Sb adatom on freestanding h-BN monolayer with a one-ring, six-atom pore, 6 rim atoms each bonded to one H, at its landing site by r2SCAN+rVV10 -> Bader partial charge of antimony 0.04 e, Hirshfeld-partitioned spin magnetization on Sb 2.79 μB, net spin magnetization 3 μB, minimum Sb–H distance 3.46 angstrom, minimum Sb–N distance 4.10 angstrom, minimum Sb–B distance 4.11 angstrom